First-principles data

compound  symmetry  system  method  remark  result
a free-standing (100) film of 6 cation layers cut from brookite (Pbca) TiO2  -  indexed on a 9.2 × 5.4 × 5.1 Å cell, at -2% biaxial strain, bare  r²SCAN+rVV10  not checked against measurements  effective coordination number in cation layer 1 (counted from the surface, mean of both faces) 4.4; effective coordination number in cation layer 2 (counted from the surface, mean of both faces) 5.9; effective coordination number in cation layer 3 (counted from the surface, mean of both faces) 5.8
the gas-phase dissociation IrMe2⁻ → IrMe⁻ + CH3  -  -  ωB97M-V//ωB97X-D3(BJ)  not checked against measurements; a ground state's spin is unsure  dissociation energy at 0 K 2.49 eV
bare Pnma-NiSi(010) (shortest cell edge along b)  -  surface Si atom (bonded to 2 Ni and 2 Si, and to O of the adsorbate; 0.4 Å above the adsorbate-free surface's top heavy atom) beside intact adsorbed NO, coverage = 0.89/nm2  PBEsol ΔSCF on r²SCAN+rVV10 geometries  its lab check passed, but had no case like this; the thin slab distorts; the surface is metastable, as it has a lower form; at best metastable, as a reacted form is lower  core-level Si 2p3/2 binding energy (from the Fermi level, calibrated to one measured line) 99.98 eV; core-level Si 2p3/2 binding-energy shift (relative to the substrate's own line) 0.22 eV
180° domain wall on the (010) plane of Pca2_1 ZrO<sub>2</sub>  -  with the tetragonal pattern reversed and the polar layers shifted by half a cell, strained across the polar axis by -1.5% along a and 0% along b  r2SCAN  not checked against measurements  change in polarization across the wall (with oxygen staying in its cation tetrahedron) 108.4 μC/cm²
CH<sub>3</sub>CCH* on W(110)  -  -  detailed balance with unit sticking on optB88-vdW//rev-vdW-DF2  the same calculation in rev-vdW-DF2 missed its lab check on binding energies  log10 of the desorption rate constant in s⁻¹ (200 °C) -26.8; log10 of the desorption rate constant in s⁻¹ (300 °C) -19.1; log10 of the desorption rate constant in s⁻¹ (400 °C) -13.6
a 4-layer stack of H-MoTe2 in AbA BaB AcA CaC stacking  -  sites lettered from the bottom, anions in capitals  HSE06 on r²SCAN+rVV10 geometries  not checked against measurements  share of the conduction band minimum on layer 1 from the bottom 23 %; share of the conduction band minimum on layer 2 from the bottom 42 %; share of the conduction band minimum on layer 3 from the bottom 25 %; share of the conduction band minimum on layer 4 from the bottom 10 %
gas-phase transition state en route from WOCl<sub>4</sub> and HCl to the addition product W(OH)Cl<sub>5</sub>  -  reaction path with spin multiplicity 1  ωB97X-D3(BJ)  -  magnitude of the imaginary frequency 1401 cm-1; total Hirshfeld charge on the first reactant's atoms -0.02 e
c-boron nitride  -  P<sub>i</sub>, defect charge +1, concentration 1e20 cm⁻³, carrier-phonon scattering not included  PBEsol (partly with r²SCAN force constants) + T-matrix and Boltzmann transport  the same calculation in r2SCAN missed its lab check on dopants that give free carriers; the defect's scattering is probably a little low  lattice thermal conductivity at 200 K 359 W/(m K); lattice thermal conductivity at 400 K 224 W/(m K); lattice thermal conductivity at 600 K 200 W/(m K)
a-SiO<sub>2</sub> with a surface OH coverage of 4.1 per nm²  -  reaction O-H* + HfCl4 → O-HfCl3* + HCl at a full inhibitor layer of methanesulfonic acid (bound by MeSO3H + OH* → CH3SO3* + H2O; 3.4 per nm²), less one molecule per cell,, A = 1.45 nm², P = 10 Pa  transition-state theory on HSE06-D3(BJ)//r²SCAN+rVV10  not checked against measurements; one patch of a glass that a learned potential made; the slab has a lower form; with estimated vibrations  Arrhenius activation energy of the reaction from the adsorbed state (250 °C) 0.87 eV; log10 of the rate constant of the reaction from the adsorbed state in s⁻¹ (250 °C) 4.7; log10 of the reverse rate constant in s⁻¹ (250 °C) 11.3; log10 of the reaction probability per collision (250 °C) -1.1
low-density amorphous InGaZnO<sub>4</sub> (4.75 g/cm³)  -  In atom (with a share of the trapped electrons; neighbours O at 2.20 and 2.35 Å; nearest metal Zn at 3.32 Å; 3.19 Å from the defect) at interstitial H (charge -1; as a hydroxyl; nearest metals Ga at 2.5 Å, Zn at 2.5 Å, Ga at 2.9 Å, Zn at 2.9 Å and Zn at 3.2 Å)  r2SCAN  not checked against measurements; a learned potential made the glass; metals trap two of the electrons, and in HSE06 such forms are almost never as stable as charge +1; includes a lasting rearrangement of the glass; without the cell's charged background, about 0.2 eV higher per unit of positive charge; with the core hole its sign may differ  initial-state In 1s binding-energy shift (relative to its element's mean in the defect-free film) 0.02 eV; initial-state In 1s binding-energy shift (relative to the same atom without the defect) -0.18 eV
hexagonal carborundum  #186  (0001) cleavage through a layer of interstitial H, 4H crystal, H sheet density 24.4 × 10¹⁴ cm⁻² (2 per primitive planar cell), no net cell charge, split between atomic layers 1.89 Å apart, exposing Si on one face and C on the other  r2SCAN  the guests by themselves already part the crystal; on a k-mesh that may miss the band edges  calculated band gap (at a rigid opening of 2.2 Å) 2.82 eV
GaCl<sub>2</sub>(H<sub>2</sub>O)-PH<sub>2</sub> + H<sub>2</sub>O<sub>2</sub> reaction in water (Ga–P bond oxidation, cluster model of GaP)  -  multistep oxidation in 1 M etchant with 3 extra explicit solvent waters  PBE0-D3(BJ)/SMD//B3LYP-D4  this method missed its lab check; includes the metal's uptake of water; the metal may hold too few waters  Gibbs energy of the reactant complex relative to the separated reactants (25 °C) 0.8 kJ/mol; Gibbs energy of the first transition state relative to the separated reactants (P-O forms, O-O breaks and H transfer, 25 °C) 80.1 kJ/mol; Gibbs energy of the first intermediate relative to the separated reactants (with the bond whole and no new group other than water on the metal after the oxidant has split, 25 °C) -335.7 kJ/mol; Gibbs energy of the second intermediate relative to the separated reactants (with the bond whole and no new group other than water on the metal after the oxidant has split, 25 °C) -320.9 kJ/mol; Gibbs energy of the third transition state relative to the separated reactants (Ga-O forms, 25 °C) -301.8 kJ/mol; Gibbs energy of the third intermediate relative to the separated reactants (with the bond whole and a new group other than water on the metal after the oxidant has split, 25 °C) -308.3 kJ/mol
PtSi(011) slab with one Sb atom substituted at the Pt site 4.0 Å below its Si-terminated surface  -  indices refer to a cell with b < a < c  BEEF-vdW on rescaled rev-vdW-DF2 geometries  the same calculation in rev-vdW-DF2 missed its lab check on pure metals; metastable, as a structure with a displaced host atom lies lower  substitution energy (Sb taken from gaseous SbH3 minus 3/2 H2, Pt returned to solid Pt) 2.73 eV
a-InGaZnO (In:Ga:Zn = 1:1:2) with one O atom replaced by N  -  O site originally coordinated by three Zn at 1.96, 1.97 and 2.12 Å and one In at 2.17 Å  HISS  a learned potential made the glass; not checked against measurements, and a related check on crystals missed; a single hole may be bound too weakly; one site in one model  transition level below conduction band (+1/0) 2.38 eV; transition level below conduction band (0/-1) 1.03 eV; transition level above valence band (+1/0) 0.95 eV; transition level above valence band (0/-1) 2.30 eV
reaction C2H2* → 2 CH* on Si-terminated tetragonal MoSi2(112) precovered with 7.3 Si per nm²  -  slab cell with a surface area of 1.24 nm²  harmonic transition-state theory on optB88-vdW//rev-vdW-DF2  the same calculation in rev-vdW-DF2 missed its lab check on clean surfaces' barriers; the barrier may be too high, as the path starts above the reactants' lowest state; the surface itself rearranges; counts from the reactant's rearranged layer; the top may be too high, as its layer is in a higher form than the reactant's; the search may have missed a lower arrangement of the layer  log10 of the backward rate constant in s⁻¹ (300 °C, per site at unit coverages) -1.3; log10 of the reaction probability per collision from the gas (300 °C) -0.1
one Nb atom on a free-standing octahedral (1T) HfSe<sub>2</sub> monolayer missing one Se atom from its upper face  -  adsorbed state for incidence from below  r²SCAN+rVV10  the spin state depends on the k-mesh  Hirshfeld moment of Nb 0.11 μB; net spin moment 1 μB
gas-phase reaction AlHBr2 → AlBr2 + H  -  -  a collision-limit estimate on ωB97M-V//PBE0-D3(BJ) with Lindemann falloff  not checked against measurements  log10 of an upper bound on the rate constant in s⁻¹ (300 °C, in 100 Pa of N2) -18.8
HCOOH* + F* → HCOO* + HF* step on the (0001) surface of Ru  -  -  rev-vdW-DF2  not checked against measurements  reaction energy (each species adsorbed separately) -0.28 eV
missing Si atom near the interface of SiO<sub>2</sub> with Si(001) (model 3)  -  2.0 Å on the Si side of interface 2, site bonded to 4 Si atoms  HISS  one site in one model; shallow levels aren't counted; the defect moves or rebonds away from this site; includes a wider rearrangement of the stack  stable charge across the gap of Si 0.00 e
amorphous WO3 with 4.1 OH per nm² (a model of tungsten's native oxide)  -  reaction Hf(NMe2)4 → Hf(NMe2)3* + NMe2* (Hf(NMe2)4 = tetrakis(dimethylamido)hafnium), 1.46 nm² cell, gas at 10 Pa  transition-state theory on rev-vdW-DF2//r²SCAN+rVV10  this method missed its lab check on sticking probabilities; a lower path may exist; one patch of a glass that a learned potential made; with estimated vibrations  log10 of the rate constant of the reaction from the adsorbed state in s⁻¹ (250 °C) 8.0
SiGe  F-43m  recoiling Si atom, bonded to 4 Ge, 144-atom cell at 0 K, kicked about 3° off [110], 38° from pointing at a bonded neighbour, on a line that passes 0.2 Å from the Si atom 3.9 Å ahead, one trajectory after a recoil of 20.6 eV  r²SCAN molecular dynamics  -  potential energy over the perfect crystal's (at 3.81 fs) 1.30 eV; potential energy over the perfect crystal's (at 4.79 fs) 2.03 eV; potential energy over the perfect crystal's (at 7.86 fs) 4.91 eV; potential energy over the perfect crystal's (at 11.23 fs) 6.89 eV; potential energy over the perfect crystal's (at 17.22 fs) 5.29 eV; potential energy over the perfect crystal's (at 24.49 fs) 6.90 eV
amorphous multicomponent oxide with In, Ga and Zn cations in a mole ratio of 2:2:1  -  Zn atom (bonded to 4 O; 2.55 Å from the defect) at interstitial H (charge -1; as a hydroxyl; nearest metals Zn at 2.4 Å, Zn at 2.5 Å, In at 2.8 Å, In at 2.9 Å and In at 2.9 Å)  HSE06 on r²SCAN geometries  such values missed their lab check; a learned potential made the glass; metals trap two of the electrons, and in HSE06 such forms are almost never as stable as charge +1; includes a lasting rearrangement of the glass  quadrupole coupling C_Q of ⁶⁷Zn 34.4 MHz
amorphous Si3N4 with 4.3 NH2 and 4.3 NH per nm²  -  (cyclopentadienyl)tris(dimethylamido)hafnium adsorbed on a full inhibitor layer of methanesulfonic acid (bound by MeSO3H + NH2* → CH3SO3* + NH3; 3.4 per nm²), 1.16 nm² cell  transition-state theory on rev-vdW-DF2//r²SCAN+rVV10  not checked against measurements; one patch of a glass that a learned potential made; the slab has a lower form; with estimated vibrations  log10 of the rate constant of molecular desorption in s⁻¹ (150 °C) 11.9
wurtzite Al0.67Sc0.33N with Ti on 12.5% of the cation sites and compensating vacancies on 4.17% of the cation sites  -  stress-free, one quasi-random Al24Sc16Ti6N48 cell, single domain  r²SCAN+rVV10  -  clamped-ion piezoelectric constant e33 -0.37 C/m²; internal-strain part of the piezoelectric constant e33 3.95 C/m²; clamped-ion elastic constant C33 336 GPa